According to r2SCAN+rVV10, amorphous HfO2 bearing 6.7 OH per nm², with adsorbed SiH4 (coverage 0.84 per nm², intact) (remark: one small patch, and a learned potential made the glass) has a min. d(H–Hf), adsorbate H to surface Hf of 2.63 Å and a largest change in Si-H bond length on adsorption of 0.009 Å.